DFT results

At the r²SCAN level, Ba₃PdAu (Amm2) shows a CIELAB lightness L* of 72, an a* coordinate in CIELAB color space of -2, a colour coordinate b* of 16 and a CIELAB chroma of 16.
At the r²SCAN level, Pt2RhIn (P4/mmm) shows a CIELAB lightness L* of 83, an a* coordinate in CIELAB color space of -5, a colour coordinate b* of 4 and a CIELAB chroma of 7.
According to r²SCAN, Y₂AlGe₂ (P4/mbm) has a CIELAB lightness L* of 79, an a* coordinate in CIELAB color space of 1, a colour coordinate b* of -1 and a CIELAB chroma of 1.
At the r²SCAN level, Y₂RuSn₂ (C2/m) shows a CIELAB lightness L* of 74, an a* coordinate in CIELAB color space of 2, a colour coordinate b* of 5 and a CIELAB chroma of 6.
At the r²SCAN level, Hf₇Co₂As₂ (Imm2) shows a CIELAB lightness L* of 75, an a* coordinate in CIELAB color space of 0.00, a colour coordinate b* of 2 and a CIELAB chroma of 2.
According to r²SCAN, Ba8IrPt2Au (Cmmm) has a CIELAB lightness L* of 71, an a* coordinate in CIELAB color space of 1, a colour coordinate b* of 21 and a CIELAB chroma of 21.
According to r²SCAN, Ba₂Mg₄In₃Al (P4̄m2) has a CIELAB lightness L* of 76, an a* coordinate in CIELAB color space of 1, a colour coordinate b* of -3 and a CIELAB chroma of 3.
According to r²SCAN, Sc₃Ni₂Au (P4/mmm) has a CIELAB lightness L* of 65, an a* coordinate in CIELAB color space of 4, a colour coordinate b* of -2 and a CIELAB chroma of 5.
At the r2SCAN+rVV10 level, Ca₃YSb₂ (Immm) shows a CIELAB lightness L* of 65, an a* coordinate in CIELAB color space of 0.00, a colour coordinate b* of -6 and a CIELAB chroma of 6.
At the r²SCAN level, W₈Mo (I4/mmm) shows a CIELAB lightness L* of 79, an a* coordinate in CIELAB color space of -1, a colour coordinate b* of 3 and a CIELAB chroma of 3.
According to r²SCAN, Sr₂Pd₂Ga (Immm) has a CIELAB lightness L* of 79, an a* coordinate in CIELAB color space of -4, a colour coordinate b* of 11 and a CIELAB chroma of 12.
At the r²SCAN level, ScRu₂Sn (P4/mmm) shows a CIELAB lightness L* of 74, an a* coordinate in CIELAB color space of -1, a colour coordinate b* of 4 and a CIELAB chroma of 5.
According to r²SCAN, CuAu6Ge (I4/mmm) has a CIELAB lightness L* of 84, an a* coordinate in CIELAB color space of 0.00, a colour coordinate b* of 8 and a CIELAB chroma of 8.
According to r²SCAN, TiNiRhIn (F-43m) has a CIELAB lightness L* of 74, an a* coordinate in CIELAB color space of 4, a colour coordinate b* of -6 and a CIELAB chroma of 7.
According to r²SCAN, Sc₃PdZn₈ (R3m) has a CIELAB lightness L* of 79, an a* coordinate in CIELAB color space of 3, a colour coordinate b* of 8 and a CIELAB chroma of 8.
According to r²SCAN, Sr₄Ag₃In (Pmm2) has a CIELAB lightness L* of 82, an a* coordinate in CIELAB color space of -3, a colour coordinate b* of 9 and a CIELAB chroma of 10.
At the r²SCAN level, YPd₂Au₄ (I4/mmm) shows a CIELAB lightness L* of 78, an a* coordinate in CIELAB color space of 2, a colour coordinate b* of 1 and a CIELAB chroma of 2.
At the r²SCAN level, BaMg₅ (P6/mmm) shows a CIELAB lightness L* of 89, an a* coordinate in CIELAB color space of 0.00, a colour coordinate b* of 1 and a CIELAB chroma of 2.
According to r²SCAN, TiMnIr2 (Fm-3m) has a CIELAB lightness L* of 81, an a* coordinate in CIELAB color space of -1, a colour coordinate b* of 2 and a CIELAB chroma of 2.
According to r²SCAN, Zr2Co2Pt (P4/mbm) has a CIELAB lightness L* of 79, an a* coordinate in CIELAB color space of 2, a colour coordinate b* of 0.00 and a CIELAB chroma of 2.
At the r²SCAN level, La₂ScPt₄Zn₃ (P4̄m2) shows a CIELAB lightness L* of 76, an a* coordinate in CIELAB color space of -2, a colour coordinate b* of 10 and a CIELAB chroma of 10.
At the r²SCAN level, La₂Ir₄Ge₃P (P4̄m2) shows a CIELAB lightness L* of 72, an a* coordinate in CIELAB color space of 4, a colour coordinate b* of 1 and a CIELAB chroma of 4.
At the r2SCAN+rVV10 level, Sb(SeO₃)₂ (R3) shows a CIELAB lightness L* of 47, an a* coordinate in CIELAB color space of -2, a colour coordinate b* of -7 and a CIELAB chroma of 8.
At the r²SCAN level, Ba₃Au₂Ga₄ (C2/m) shows a CIELAB lightness L* of 78, an a* coordinate in CIELAB color space of -4, a colour coordinate b* of 20 and a CIELAB chroma of 21.